[LAK on r²SCAN geometries] amorphous InGaZnO4, O atom (neighbours Ga at 1.88 Å (which has 4 O), Zn at 2.03 Å (4 O), In at 2.24 Å (5 O), In at 2.30 Å (5 O); 3.74 Å from the defect) at an O vacancy holding two H (charge +1; as H2; the missing O was bonded to 2 In and 1 Ga; nearest metals In at 2.1 Å, Ga at 2.3 Å, In at 3.0 Å, Ga at 3.7 Å and Ga at 3.8 Å) (remark: a learned potential made the glass; it may ionize in a larger cell; this form is never the stable one in HSE06): s contribution to the local spin moment in the PAW sphere = 0.007 electrons, l = 1 projected spin population in the atom's PAW augmentation sphere = 0.032 electrons
[r²SCAN] alpha-quartz SiO2 in P3221, S on O's site, net spin 1 μB at charge +1 and 0 μB at charge 0 (remark: such values missed their lab check): Franck–Condon energy EFC in final charge state +1, from the ground-state geometry of initial charge state 0 = 0.88 eV, S (q = +1, from the q = 0 geometry) = 16, effective phonon energy at charge +1, +1/0 configuration coordinate = 40 meV, Franck–Condon energy EFC in final charge state 0, from the ground-state geometry of initial charge state +1 = 1.02 eV, S (q = 0, from the q = +1 geometry) = 18, effective phonon energy at charge 0, +1/0 configuration coordinate = 45 meV